crystal, symmetry, system, method, remark, result
alpha-CdSO4, Pmn21, "In substituting for Cd, 1 in 4", PET-OMat-S (machine-learned potential), -, substitution energy E_sub 0.74 eV
(11-20)-oriented GaBSb2 surface, P3m1, 4.0 Å thick film, DFT-PBEsol, -, surface energy γ 0.47 J m⁻²
β-pyrochlore CsOs2O6, -, "v_Cs×, 36-atom host supercell", rev-vdW-DF2, "doubtful: the average over energy may be far from the value at the Fermi level itself, and can even change the other way", "near-Fermi-level density of states (DOS, window half-width ≈ 0.4 eV) 0.607 states/eV per atom"
(010)-oriented ordered In0.25Ga0.75N surface, Cm, 4.9 Å thick film, r2SCAN+D3(BJ), doubtful: it includes the strain energy of another functional's geometry, surface energy γ 2.08 J m⁻²
(001)-oriented scandium monogermanide surface, Cmcm, 5.6 Å thick film, DFT (LDA), doubtful: it includes the strain energy of another functional's geometry, surface energy γ 1.66 J m⁻²
antimony(III) sulfide, Pnma, "atomically thin sheet, 1-layer", r2SCAN+D3(BJ), doubtful: it includes the strain energy of another functional's geometry, energy of cleavage 0.48 J m⁻²
gallium, Cmce, -, PBE+rVV10L, -, "near-Fermi-level density of states (DOS, window half-width ≈ 0.2 eV) 0.219 states/eV per atom"
ordered Sn0.5Ge0.5Se, P4/mmm, -, DFT-HSE06, "doubtful: the step to a band edge, which was taken from another method's bands, may not hold here", computed band gap 0.00 eV
(100)-oriented YAl3N4 surface, C2/m, 19.8 Å thick film, HSE06@PBE, -, computed band gap 2.21 eV
NiCuAl2, Cm, -, BLYP, -, "near-Fermi-level density of states (DOS, window half-width ≈ 0.2 eV) 0.237 states/eV per atom; mean Fermi speed 8.302 10⁵ m/s"
ordered Cs0.5Rb0.5I, R-3m, "v_I×, pure-element reservoirs, 28-atom supercell", DFT-PBE, -, defect formation enthalpy ΔH_f 3.66 eV
ordered Ga0.75Al0.25N, P-43m, "Al_Ga×, pure-element reservoirs, 32-atom supercell", rev-vdW-DF2, doubtful: it includes the strain energy of another functional's geometry, defect formation enthalpy ΔH_f -1.98 eV